DFT results

According to HSE06 hybrid DFT, a Zn-on-In antisite in InGaZnO$_4$ (IGZO) (P2/m, #10) (ordered cation sublattice, most stable configuration taken separately for each charge state) (remark: the supercell may bias an open shell's anisotropy; not checked against measurements) has a transition level above the valence band top at a hydrostatic volume change of -1.5% (+1/0) of 0.109 eV, a transition level above the valence band top at a hydrostatic volume change of +1.5% (+1/0) of 0.199 eV, a transition level above the valence band top at -2% biaxial strain in the (001) plane (+1/0) of 0.138 eV, a transition level above the valence band top at -1% strain under uniaxial stress along [100] (+1/0) of 0.179 eV and a transition level above the valence band top at +1% strain under uniaxial stress along [100] (+1/0) of 0.125 eV.
According to DFT (PBEsol), TiO$_2$:Al (rutile, 2 Al_Ti + 1 V_O in 16 f.u.) (epitaxial (110) film at a biaxial strain of +2%, most stable of the arrangements tested, Cm phase, in the ideal rutile frame with a ≤ b) (remark: the same calculation in PBEsol on the r2SCAN+rVV10 structure missed its lab check; the rutile cell can't hold a distortion that may lower it; for one orientation of the dopants) has an optical permittivity along a of 6.10, an optical permittivity along b of 6.10 and an optical permittivity along c of 7.25.
According to CCSD(T)//ωB97X-D3(BJ), Cl⁻ production by DEA to gas-phase WF$_3$Cl$_2$ with WF$_3$Cl as the neutral fragment (remark: not checked against measurements; a ground state's spin is unsure) has a thermochemical threshold energy at 0 K of -0.25 eV.
According to r2SCAN-D4//ωB97X-D3(BJ), the gas-phase dissociative electron attachment e⁻ + SiH2(nBu) → SiH2 + nBu⁻ (remark: not checked against measurements) has a thermochemical threshold energy at 0 K of 2.93 eV.